DFT results

HfO2:Sn with a 3-fold VO beside the dopant (Δμ(O) = −2 eV)
functional: r²SCAN (Freysoldt)
remark: Fermi level 2 eV below the conduction edge
energy of formation: 3.40 eV